Computed values

crystal  space group  case  theory  computed band gap [eV]
AuCuTi  #107  -  r2SCAN  0.00
PtIr3  #166  -  HSE03  0.00
Si3GeN4  #6  -  r2SCAN  1.81
AsOF  #2  at 2 GPa  vdW-DF-cx  3.71